DFT results

CaMg14VO16 [P4/mmm]
functional: Boltzmann equation in r2SCAN+U
remark: without scattering by spins
lattice thermal conductivity anisotropy κ$_{max}$/κ$_{min}$ at room temperature (r2SCAN+U, BTE): 1.02
smallest principal value of the lattice thermal conductivity tensor at room temperature from the Boltzmann transport equation with r²SCAN+U: 24.12 W/m-K
r2SCAN+U direction-averaged lattice thermal conductivity κ$_L$ at room temperature: 24.4 W/m-K

inverse spinel diiron nickel tetraoxide [Imma, orthorhombic]
functional: Boltzmann equation in r2SCAN+U
remark: without scattering by spins
lattice thermal conductivity anisotropy κ$_{max}$/κ$_{min}$ at room temperature (r2SCAN+U, BTE): 1.08
smallest principal value of the lattice thermal conductivity tensor at room temperature from the Boltzmann transport equation with r²SCAN+U: 27.79 W/m-K
r2SCAN+U direction-averaged lattice thermal conductivity κ$_L$ at room temperature: 29.1 W/m-K
experiment: NiFe2O4 (inverse spinel, Fd-3m): thermal conductivity 3.8 W/(m K) (298 K, approximate value)

magnesium nickel tantalum oxide (Mg$_2$NiTa$_2$O$_8$) [C2/c, monoclinic]
functional: Boltzmann equation in r2SCAN+U
remark: without scattering by spins
lattice thermal conductivity anisotropy κ$_{max}$/κ$_{min}$ at room temperature (r2SCAN+U, BTE): 1.35
smallest principal value of the lattice thermal conductivity tensor at room temperature from the Boltzmann transport equation with r²SCAN+U: 4.86 W/m-K
r2SCAN+U direction-averaged lattice thermal conductivity κ$_L$ at room temperature: 5.50 W/m-K

palladium chromium titanium oxide (PdCrTiO$_6$) [P4$_2$nm, tetragonal]
functional: Boltzmann equation in r2SCAN+U
remark: without scattering by spins
lattice thermal conductivity anisotropy κ$_{max}$/κ$_{min}$ at room temperature (r2SCAN+U, BTE): 1.00
smallest principal value of the lattice thermal conductivity tensor at room temperature from the Boltzmann transport equation with r²SCAN+U: 9.92 W/m-K
r2SCAN+U direction-averaged lattice thermal conductivity κ$_L$ at room temperature: 9.92 W/m-K

triclinic cupric tungstate [P$\bar{1}$, triclinic]
functional: Boltzmann equation in r2SCAN+U
remark: without scattering by spins
lattice thermal conductivity anisotropy κ$_{max}$/κ$_{min}$ at room temperature (r2SCAN+U, BTE): 3.22
smallest principal value of the lattice thermal conductivity tensor at room temperature from the Boltzmann transport equation with r²SCAN+U: 2.89 W/m-K
r2SCAN+U BTE lattice thermal conductivity κ$_{lat}$ at room temperature, averaged over x, y and z: 6.43 W/m-K
mean phonon thermal conductivity κ$_{ph}$ at room temperature and 50 nm grain size calculated using r2SCAN with a Hubbard U correction: 3.9 W/m-K

SrLaFeSnO6 [Pc]
functional: Boltzmann equation in r2SCAN+U
remark: without scattering by spins
lattice thermal conductivity anisotropy κ$_{max}$/κ$_{min}$ at room temperature (r2SCAN+U, BTE): 1.15
smallest principal value of the lattice thermal conductivity tensor at room temperature from the Boltzmann transport equation with r²SCAN+U: 3.82 W/m-K
r2SCAN+U direction-averaged lattice thermal conductivity κ$_L$ at room temperature: 4.15 W/m-K

magnesium iron tantalum oxide (Mg$_2$FeTa$_2$O$_8$) [C2/c, monoclinic]
functional: Boltzmann equation in r2SCAN+U
remark: without scattering by spins
lattice thermal conductivity anisotropy κ$_{max}$/κ$_{min}$ at room temperature (r2SCAN+U, BTE): 1.52
smallest principal value of the lattice thermal conductivity tensor at room temperature from the Boltzmann transport equation with r²SCAN+U: 3.66 W/m-K
r2SCAN+U direction-averaged lattice thermal conductivity κ$_L$ at room temperature: 4.53 W/m-K

lanthanum bismuth nickel oxide (LaBi$_3$Ni$_4$O$_{12}$) [P1, triclinic]
functional: Boltzmann equation in r2SCAN+U
remark: without scattering by spins
lattice thermal conductivity anisotropy κ$_{max}$/κ$_{min}$ at room temperature (r2SCAN+U, BTE): 1.30
smallest eigenvalue of the κ$_{lat}$ tensor (r2SCAN+U, T = 300 K): 1.77 W/m-K
r2SCAN+U BTE lattice thermal conductivity κ$_{lat}$ at room temperature, averaged over x, y and z: 2.00 W/m-K